compound; symmetry; system; functional; remark; result
Al2Ti3Hf2C3; R-3m; neutral carbon vacancy (V(C)) (next to 6 Ti), calculated in a cell of 40 atoms; PBEsol; -; density of states N(E) averaged over approximately E_F ± 0.4 eV 0.411 states/eV per atom
Ti2HfGeO8; Immm; -; HSE06; -; "unit-cell parameter a 6.017 Å; cell length b 6.464 Å; lattice parameter c 6.548 Å; ρ 6.192 g cm⁻³; average nearest-neighbor distance ⟨d_NN⟩ 1.925 Å; separation of the closest pair of atoms 1.873 Å"
FeCuO3; R-3; (0001) surface, 4.5 Å film; PBEsol; not the ground state; largest single-site spin moment (m_max) 1.910 Bohr magnetons
ordered Sn0.5Ge0.5O2; Cmmm; oxygen-site arsenic (As(O)) (next to 2 Ge and 1 Sn), site fraction 1/16; LDA; doubtful: the moment doesn't fit the electron count, so bands are partly filled on this k-mesh; calculated energy gap between occupied and unoccupied states 0.000 eV
Hf3RhAu2Al3; P-62m; (10-10) surface, 17.3 Å film; PBEsol; -; density of states N(E) averaged over approximately E_F ± 0.2 eV 0.523 states/eV per atom
Mn2Ge; -; (10-10) film, about 14 Å thick, with Ni for the outermost Mn; r2SCAN; -; magnetic moment per atom 2.0 μB per atom
PtRhGe2; Pmn21; rhodium-site ruthenium (Ru(Rh)), site fraction 1/8; HSE12s; -; density of states N(E) averaged over approximately E_F ± 0.4 eV 0.152 states/eV per atom
ordered Sn0.5Ge0.5; P-1; tin-site aluminum (Al(Sn)) (site 2 of 3), site fraction 1/12; HSE06; -; density of states N(E) averaged over approximately E_F ± 0.4 eV 0.165 states/eV per atom
PtRh2Sc3; P4/mmm; (110) face, 9.1 Å thick film; AM05; -; work function φ 3.5 eV
Sn2Si6C5Ge3; Pm; neutral germanium-on-tin antisite defect (Ge(Sn)) (next to 2 C), 32-site supercell, all Δμ = 0 relative to the elemental phases; r2SCAN+SOC; doubtful: it includes the strain energy of another functional's geometry; defect formation enthalpy ΔH_f -1.2 eV
AgCNS; Pnnm; nitrogen-site germanium (Ge(N)), site fraction 1/8; HSE06; -; "unit-cell parameter a 7.432 Å; cell length b 11.78 Å; lattice parameter c 4.213 Å; mean dopant–nearest-neighbour distance 1.785 Å; ΔV_atom/V_atom 4.617 %"
Co5Fe2Si; Pbam; -; PBEsol; -; volume per atom 11 Å3/atom
AgNCO; R-3; -; TASK; -; "calculated largest E_g near the Fermi energy 3.877 eV; calculated energy gap between occupied and unoccupied states 3.877 eV"
Al2MnCr; -; (110) slab, about 10 Å thick, with cadmium in place of the outermost aluminum; HISS; -; density of states N(E) averaged over approximately E_F ± 0.2 eV 0.358 states/eV per atom
Sn2NiIr7Ge2; Cm; -; SevenNet-l3i5 (machine-learned potential); -; "G_VRH 48.62 GPa; Hill Young's modulus E_H 135.7 GPa; maximum zone-centre vibrational frequency of the computational cell 239.7 1/cm; formation energy referenced to the C2/m phases of Ir7NiGe4 and Ir7NiSn4 6.187 meV per atom; VRH Poisson's ratio 0.395; longitudinal sound velocity v_l (polycrystalline) 4.190 km/s"
Sc4PAsBi2; P2/m; neutral Sc vacancy (next to 1 As, 3 Bi and 2 P), 32-atom cell; r2SCAN; -; "mean radial shift ⟨Δr⟩ of the defect's first neighbours (negative if inward) -0.039 Å; maximum host-atom displacement Δr_max 0.250 Å"